{"formula": "conversion of one adsorbed N₂H₄ to 2 adsorbed NH₂ species on the rhodium (211) surface precovered by CH₂CHCH₂ at an areal density of 2.8 per nm²", "case": "lateral cell area: 1.07 nm²", "xc": "optB88-vdW//rev-vdW-DF2", "remark": "the same calculation in rev-vdW-DF2 missed its lab check on clean surfaces' barriers", "activation barrier from the adsorbed reactant [eV]": 0.41, "reverse activation barrier from the separately adsorbed products [eV]": 2.09, "energy of the transition state less that on the clean surface, both relative to the gas [eV]": 0.56}